Calculated properties

* antipolar Pbca phase of HfO₂ with Y substituted on 6.25% of the cation sites and 1.56% of the O sites vacant for charge compensation, lattice-matched to the polar phase's (001) plane under -2% biaxial strain, own minimum-energy orientation, cation disorder from a single Hf₃₀Y₂O₆₃ SQS: r²SCAN+rVV10 (remark: not checked against measurements) ΔE relative to the polar Pca2_1 film -42.6 meV per formula unit
* CF2 adsorbed on α-cristobalite SiO2(101) with 4.9 Si-H per nm², coverage 0.61 per nm², reacted: CHF2 (with H from the surface, on Si): HSE06-D3//r²SCAN+rVV10 (remark: not checked against measurements; other products may be lower) adsorption energy of the reacted state relative to the gas-phase molecule (negative if exothermic) -2.74 eV
* ZnSe (space group F-43m), in shear on (111) along [11-2], other stresses relaxed: r2SCAN strain along the plane normal under 1.4% shear 0.0 %, strain along the plane normal under 3.5% shear 0.0 %, strain along the plane normal under 7% shear 0.0 %, strain along the plane normal under 10.5% shear 0.0 %, strain along the plane normal under 14% shear -0.1 %, strain along the plane normal under 17.5% shear -0.2 %
* 3C-carborundum (space group F4̄3m, #216), Mn at the Si position, 3C polytype, charge -1, spin 2, about Cs symmetry, nucleus: C with 3 Si at 1.82 to 1.85 Å and 1 Mn at 2.02 Å, 2.02 Å from the atom with the most spin: r²SCAN on HSE06 geometries spin density integrated over the atom's Voronoi cell 0.010 electrons
* fcc Ir Σ9 (221)/[11̄0] symmetric tilt GB with Th substituted for Ir, thorium at an areal density of one atom per 0.45 nm² of interface, tensile loading normal to the interface at 0 K, no transverse strain allowed, 76-site bicrystal with a minimum width of 5.4 Å and interfaces 13 Å apart: RPBE (remark: not checked against measurements; the boundary with Th gave way in part first, so it may depend much on the loading steps) theoretical tensile strength change compared with the solute-free boundary -35.3 %
* clean GaN(101̄0) surface, C atom (bonded to 3 H and Al; one of 2 alike) of intact adsorbed AlMe2(OiPr), adsorption density 1.01 nm⁻²: PBEsol ΔSCF on r²SCAN+rVV10 geometries (remark: its lab check passed, but had no case like this; at best metastable, as a reacted form is lower) C 1s BE (vs. E_vac of the adsorbate-free surface, one-point calibration to experiment) 287.86 eV
* first transition state in the aqueous cleavage of the Si-O bond of SiF3-OH by H2PO4⁻, 3 further explicit waters, etchant at 1 mol/L, associative path; at this point: Si-O forms: B3LYP-D4/C-PCM Si–O distance to the leaving group 1.589 angstrom, imaginary frequency magnitude 71 cm-1, length of the partially formed Si-O bond 2.580 angstrom, angle between the incoming and leaving groups at the reaction center 83 degrees
* gaseous ZnEt2(PMe3), name: diethyl(trimethylphosphine)zinc: G0W0@ωB97X-D3(BJ)//ωB97X-D3(BJ) (remark: not checked against measurements) ionisation energy of occupied level 8, counted from the highest, degenerate levels grouped 13.7 eV, ionisation energy of occupied level 9, counted from the highest, degenerate levels grouped 14.1 eV, ionisation energy of occupied level 10, counted from the highest, degenerate levels grouped 14.2 eV, ionisation energy of occupied level 11, counted from the highest, degenerate levels grouped 14.6 eV, ionisation energy of occupied level 12, counted from the highest, degenerate levels grouped 14.6 eV, ionisation energy of occupied level 13, counted from the highest, degenerate levels grouped 15.2 eV